interstitial O atom near the interface of SiO2 with GaN(1-100), interface 1, 0.7 Å inside the a-SiO2, the +2 charge state binding to 2 Ga and 1 Si, the -2 state to 1 Ga and 1 Si; TASK (remark: one site in one model; shallow levels aren't counted; includes a wider rearrangement of the stack; the defect moves or rebonds away from this site); equilibrium charge state with EF = E_VBM of GaN: 2 e; stable defect charge state at EF = EC of GaN: -2 e